Within r2SCAN+rVV10, rhombohedral S1 Se1 Sr2 (space group R-3m) is found to have a ΔEf of -2.4 eV/atom. tetragonal As4 Ge1 Si1 Zn2 (space group I-42m) was studied in r2SCAN meta-GGA, where its ΔEf equals -0.2 eV/atom. Within r2SCAN meta-GGA, spinel Sn3N4 is found to have a ΔEf of 0.1 eV/atom. HgZnTe2 (space group P-4m2) was studied in r2SCAN+rVV10, where its ΔEf equals -0.3 eV/atom. tetragonal Mg5 S1 Te4 (space group I-4m2) was studied in r2SCAN+rVV10, where its ΔEf equals -1.1 eV/atom. Within r2SCAN meta-GGA, NaCuO2 (space group C2/m) is found to have a ΔEf of -1.2 eV/atom. In experiments on O4 Ru1 (C2/c), the formation enthalpy is -240 kJ/mol (monoclinic, 298 K). monoclinic O4 Ru1 (space group C2/c) was studied in r2SCAN+rVV10, where its ΔEf equals -0.7 eV/atom. Within r2SCAN+rVV10, orthorhombic Ba1 Dy2 S4 (space group Pnma) is found to have a ΔEf of -2.5 eV/atom. Within r2SCAN+U, orthorhombic Fe1 Mn2 O5 (space group Cmcm) is found to have a ΔEf of -1.8 eV/atom. Within r2SCAN+rVV10, tetragonal Ag1 Cd2 In1 S4 (space group I-42m) is found to have a ΔEf of -0.7 eV/atom. Within r2SCAN meta-GGA, triclinic B1 Be1 Li1 O3 (space group P-1) is found to have a ΔEf of -2.7 eV/atom. Within r2SCAN+rVV10, KTlO (space group C2/m) is found to have a ΔEf of -1.1 eV/atom.